Calculated properties

With r2SCAN+U, we obtain for Ni<sub>3</sub>Ti<sub>2</sub>Te<sub>3</sub>O<sub>16</sub> (space group No. 8) a gap slope with pressure of -20.2 meV/GPa, a calculated gap slope with log volume of 1.74 eV, a calculated least direct gap slope with log volume of 1.75 eV, a log moment slope with log volume of -0.01 and a hydrostatic bulk modulus of 86.3 GPa. With HSE06, we obtain for Y<sub>6</sub>CoI<sub>10</sub> (space group No. 2) a calculated least direct gap of 0.74 eV and a calculated band gap with spin-orbit coupling of 0.68 eV. Calculations on AlTe (space group P-3m1) with HSE06 yield a calculated least direct gap of 2.18 eV, a calculated band gap with spin-orbit coupling of 1.43 eV and a calculated least direct gap with spin-orbit coupling of 2.11 eV. Calculations on 1T-Nb2CS2 (space group P-3m1) with r2SCAN+rVV10 yield an interband ε2 (0.5 eV) of 48, an interband ε2 (0.75 eV) of 22, an interband ε2 (1 eV) of 7.2, an interband ε2 (1.25 eV) of 4.6, an interband ε2 (1.5 eV) of 4.0 and an interband ε2 (2 eV) of 5.4. With r2SCAN, we obtain for Pb<sub>4</sub>Sn<sub>2</sub>Sb<sub>2</sub>O<sub>13</sub> (space group No. 44) an electrons per atom (filled shells, Pb 6s) of 1.8, a band centre from the valence band top (filled shells, Pb 6s) of -5.42 eV, an electrons per atom (filled shells, Pb 6p) of 1.0, a band centre from the valence band top (filled shells, Pb 6p) of -2.93 eV, an electrons per atom (filled shells, Sn 5s) of 0.6 and a band centre from the valence band top (filled shells, Sn 5s) of -6.58 eV. With r2SCAN shifted to the HSE06 gap, we obtain for Ag<sub>2</sub>CdGeS<sub>4</sub> (space group No. 33) a refractive index at 589 nm (along a) of 2.70, a refractive index at 589 nm (along b) of 2.72 and a refractive index at 589 nm (along c) of 2.75. With r2SCAN, we obtain for VIrSi (space group P-6m2) a reflectance (450 nm) of 55 %, a reflectance (550 nm) of 50 %, a reflectance (633 nm) of 52 % and a reflectance (650 nm) of 54 %. Calculations on SrBiSbO<sub>6</sub> (space group No. 163) with r2SCAN yield a hole mass (in the ab plane) of 8.0 m_e and a hole mass (along c) of 3.3 m_e. With r2SCAN, we obtain for Ba<sub>4</sub>RuRe<sub>2</sub>O<sub>12</sub> (space group No. 166) a volume of 14 Å³ per atom. Calculations on HgInGaCl<sub>4</sub> (space group No. 12) with r2SCAN+rVV10 yield an energy above hull of 94 meV/atom, a cohesive energy of 2.70 eV/atom, a density of 3.63 g/cm³ and a formation energy with spin-orbit coupling of -1.018 eV/atom. With r2SCAN+rVV10, we obtain for K3AgPu2Se6 (space group C2/m) a mean Bader basin volume (K) of 21.2 Å³, a mean Bader basin volume (Ag) of 21.2 Å³, a mean Bader basin volume (Pu) of 20.1 Å³ and a mean Bader basin volume (Se) of 36.0 Å³. Calculations on ordered Cs<sub>0.5</sub>Rb<sub>0.5</sub>SrBi (space group No. 99) with r2SCAN+rVV10 yield a mean Bader basin volume (Cs) of 47.0 Å³, a mean Bader basin volume (Rb) of 37.0 Å³, a mean Bader basin volume (Sr) of 24.2 Å³ and a mean Bader basin volume (Bi) of 75.9 Å³. Calculations on Rb<sub>4</sub>La<sub>3</sub>BiSe<sub>8</sub> (space group No. 166) with r2SCAN+rVV10 yield a shear modulus of 21.1 GPa, a Young's modulus of 53.1 GPa, a Poisson ratio of 0.26, a density of 5.01 g/cm³, a hydrostatic bulk modulus of 36.7 GPa and a universal anisotropy index of 0.89. Calculations on Ta<sub>2</sub>CrB<sub>6</sub> (space group No. 191) with r2SCAN (remark: metallic, and in good metals electrons carry most of the heat) yield a bulk over shear modulus of 1.30, a longitudinal sound speed of 7.41 km/s, a transverse sound speed of 4.56 km/s, a mean sound speed of 5.04 km/s, a Debye temperature of 728 K and a minimum lattice thermal conductivity of 2.2 W/(m K). Calculations on HfCoNiSn (space group No. 216) with r2SCAN yield a colour CIELAB (L*) of 72, a colour CIELAB (a*) of -3, a colour CIELAB (b*) of 0.00 and a colour CIELAB (C*) of 3. With r2SCAN, we obtain for NiIrCuSn (space group F-43m) a states at Fermi level with spin-orbit coupling of 0.56 per eV per atom. Calculations on clinocervantite (SbO<sub>2</sub>) with r2SCAN yield an elastic constant (C46) of -8.0 GPa. With r2SCAN+rVV10, we obtain for KCdPuCl<sub>6</sub> (space group No. 163) a distance to the next valence band of its spin of 0.00 eV and a distance to the valence top of the other spin of 2.44 eV. With r2SCAN, we obtain for Y<sub>2</sub>IrAu (space group No. 225) a states at the Fermi level per eV per atom of its element (Y 4d) of 0.52, a states at the Fermi level per eV per atom of its element (Ir 5d) of 0.34 and a states at the Fermi level per eV per atom of its element (Au 5d) of 0.10. With HSE06, we obtain for KSbH<sub>2</sub>Br<sub>8</sub> (space group No. 2) a calculated least direct gap of 1.98 eV, a calculated band gap with spin-orbit coupling of 1.91 eV and a calculated least direct gap with spin-orbit coupling of 1.91 eV. With r2SCAN, we obtain for Ba<sub>3</sub>Sr<sub>3</sub>In<sub>2</sub>Ga (space group No. 189) a mean Bader basin volume (Ba) of 36.0 Å³, a mean Bader basin volume (Sr) of 27.7 Å³, a mean Bader basin volume (In) of 66.8 Å³ and a mean Bader basin volume (Ga) of 53.4 Å³. Calculations on Ca2Ti6O11N2 (space group Cm) with r2SCAN yield a formation energy of -3.0 eV per atom. Calculations on SrCaRhSi (space group No. 160) with r2SCAN+rVV10 yield a unscreened plasma energy of free electrons of 4.33 eV, a least unscreened plasma energy over polarisations of 2.20 eV, a lowest plasmon of 11.33 eV, a plasmonic quality −ε1/ε2 at 633 nm of 0.99, a sunlight absorbed by an opaque piece of 40 % and a daylight through a 10 nm film of 55 %. With r2SCAN, we obtain for SrNbO<sub>3</sub> (space group No. 74) a wavelength (dip in reflectance) of 500 nm and a reflectance (dip in reflectance) of 0.0 %.